First-principles data

According to RPBE, Al2InGaO6 [#146] (remark: doubtful: it includes the strain energy of another functional's geometry) has an energy relative to the composition-weighted average of AlGaO3 and AlInO3 in their R3c forms of 15.01 meV per atom.